Calculated properties

Crystal	Symmetry	System	lab value	Theory	Remark	Result
enargite-type Cu3PS4	-	(010) biaxial strain, ε = -1%	-	HSE	-	theoretical smallest direct gap 2.442 eV
KLaTl2I6	R3	-	-	MS1	-	theoretical smallest direct gap 3.263 eV
GeSn2Se2Te	P3m1	-	-	HSE	-	theoretical smallest direct gap 0.577 eV; hole mass (harmonic mean over directions) 0.146 m_e
zinc-blende MgSe	F-43m	-2.25% biaxial strain in the (110) plane, other dimensions held	unstrained MgSe (zincblende, F-43m): band gap = 4.0 eV	HSE	-	theoretical smallest direct gap 3.792 eV
HgPAs	R3m	-	-	HSE	-	theoretical smallest direct gap 1.520 eV
4H-SiC	-	(10-10) biaxial strain, ε = +3%	unstrained SiC (3C, F-43m): smallest direct gap = 6.0 eV (298 K)	MN12-SX	-	theoretical smallest direct gap 4.273 eV
MgInAlO4	Imma	-	-	OFR2	-	theoretical smallest direct gap 2.822 eV
K2ZnGeCl6	R3	-	-	HSE	doubtful: two programs disagree under PBEsol	theoretical smallest direct gap 4.897 eV
ordered Ge0.5Si0.5O2	Cmmm	at 3 GPa	-	B1WC	-	theoretical smallest direct gap 5.068 eV
B4P2AsSb	Pmm2	-	-	GLLB-SC	-	theoretical smallest direct gap 1.150 eV
Mg2Al2S3Te2	P-3m1	at 3 GPa	-	r2SCAN+D3(BJ)	-	theoretical smallest direct gap 3.238 eV
LiTaN2	I-42d	-	-	MN12-L	-	theoretical smallest direct gap 2.874 eV
RbMg4SbBi2	P4/mmm	-	-	HISS	-	theoretical smallest direct gap 1.518 eV
Zn2Cd2SeTe3	Amm2	-	-	DFT-LDA	-	theoretical smallest direct gap 0.501 eV
HfPt2Se5Te	P3m1	(0001) biaxial strain, ε = -2.4%	-	r2SCAN+D3(BJ)	-	theoretical smallest direct gap 1.057 eV
Cu4Zr2Se3S3	Cm	-4.5% (001) biaxial strain, out-of-plane dimension fixed	-	r2SCAN+SOC	-	theoretical smallest direct gap 0.441 eV
SO2	P2_12_12_1	under +4.5% shear between [001] and [010]	-	PBEsol+D3(BJ)	-	theoretical smallest direct gap 3.146 eV
4H-ZnS	P6_3mc	uniaxial strain ε = +1.2% along [11-20]	unstrained ZnS (4H, P63mc): band gap = 3.85 eV	vdW-DF3-opt2	-	theoretical smallest direct gap 1.939 eV
Sr2ScTaO6	I4/m	-	-	r²SCAN	-	theoretical smallest direct gap 4.024 eV
alpha-B	R-3m	+2.4% (0001) biaxial strain, out-of-plane dimension fixed	B (amorphous): smallest direct gap = 1.38 eV (film, from spectral dependence of imaginary permittivity, optical constants)	HSE	-	theoretical smallest direct gap 2.997 eV
Li2TiF6	P-31m	under +2.25% shear between [0001] and [1-100]	-	DD-r2SCANH	-	theoretical smallest direct gap 10.01 eV
CsRbAu2Br2F4	Cm	-	-	HSEsol	-	theoretical smallest direct gap 2.289 eV
Ti2Ru3Bi2	R3m	at the lattice parameters of Ti2Ru3Sb2	-	HSE	-	theoretical smallest direct gap 1.262 eV
Au2CdSnS3Se	Cm	-	-	optB86b-vdW	-	theoretical smallest direct gap 0.500 eV